Calculated properties

Within PET-OMAD-S (machine-learned potential), tetragonal Ga2CuAsS2 [I-4m2, No. 119] is found to have a formation energy from the elements of -0.49 eV per atom. monoclinic Zr3S3Se2Te [Cm, No. 8] (+1.5% biaxial strain in the (001) plane, other dimensions held) was studied in r2SCAN+D3(BJ), where its average nearest-neighbor distance equals 2.625 Å, its min. Se–1NN distance equals 2.671 Å and its maximum first-shell bond length around selenium equals 2.735 Å. Within PET-OMAD-S (machine-learned potential), Zn2Hg4Se5Te [P3m1] is found to have a bulk modulus of 50 GPa. Within r2SCAN+rVV10, cubic PbMn3 [Fm-3m, No. 225] (remark: not the ground state) is found to have a density of states within about 0.2 eV of the Fermi energy of 0.881 states/eV per atom, an average vF of 3.210 10⁵ m/s, a spin polarization ratio near the Fermi energy of -69.01 % and a largest local magnetic moment (spin contribution) of 4.080 Bohr magnetons.